Crystal, Symmetry, Theory, Result
orthorhombic Zr3VCo2, No. 42, r2SCAN, calculated density 7.339 g/cc; average nearest-neighbor distance 2.627 Å; lattice parameter a 5.292 Å; lattice constant b 8.639 Å; c-axis length 8.758 Å; average distance d_avg from V to the 15 nearest atoms 3.056 Å
orthorhombic SrS2O, No. 41, r2SCAN, calculated density 3.002 g/cc; average nearest-neighbor distance 1.943 Å; lattice parameter a 7.782 Å; lattice constant b 7.646 Å; c-axis length 6.238 Å; mean nearest-neighbour distance of S 1.731 Å
monoclinic Sc2AlInSe6, No. 8, r2SCAN+D3(BJ), calculated density 4.778 g/cc; average nearest-neighbor distance 2.580 Å; lattice parameter a 19.10 Å; lattice constant b 3.783 Å; c-axis length 6.785 Å; cell angle beta (conventional cell) 90.03 degrees
GaPtAg6, P4/mmm, r2SCAN, calculated density 11.28 g/cc; average nearest-neighbor distance 2.858 Å; average distance d_avg from Pt to the 12 nearest atoms 2.874 Å; average distance d_avg from Ga to the 12 nearest atoms 2.874 Å
orthorhombic OsO2BrCl, No. 42, r2SCAN+D3(BJ), calculated density 5.653 g/cc; average nearest-neighbor distance 2.077 Å; lattice parameter a 5.241 Å; lattice constant b 15.73 Å; c-axis length 14.43 Å; mean nearest-neighbour distance of Cl 2.338 Å
rhombohedral NaLiTiTeO6, No. 146, HSE06, calculated density 4.150 g/cc; average nearest-neighbor distance 1.945 Å; lattice parameter a 5.161 Å; c-axis length 15.68 Å; average distance d_avg from Na to the 6 nearest atoms 2.405 Å; average distance d_avg from Li to the 6 nearest atoms 2.486 Å
monoclinic Ag2Cu2Cd2SnGeSe8, No. 5, PBEsol, calculated density 5.803 g/cc; average nearest-neighbor distance 2.453 Å; lattice parameter a 8.337 Å; lattice constant b 11.45 Å; c-axis length 8.341 Å; cell angle beta (conventional cell) 90.04 degrees
tetragonal Fe3Co5, No. 139, PBEsol, calculated density 8.934 g/cc; average nearest-neighbor distance 2.470 Å; lattice parameter a 4.980 Å; c-axis length 6.927 Å; average distance d_avg from Fe to the 12 nearest atoms 2.477 Å; average distance d_avg from Co to the 12 nearest atoms 2.477 Å